Simulation summary

formula & symmetry & case & functional & static relative permittivity \\
\hline
Lu$_2$OSeF$_2$ & R$\bar{3}$m & +2% biaxial strain parallel to (11$\bar{2}$0), zero out-of-plane strain & r2SCAN & 17.5 \\
Zn6ZrO8 & Fm-3m & - & r2SCAN & 26.8 \\
BeZn$_3$S$_2$Se$_2$ & Cmm2 & +1% equibiaxial strain in (001) & r2SCAN & 8.8 \\
Rb2TaNbO6 & R3m & - & PBEsol & 44.7 \\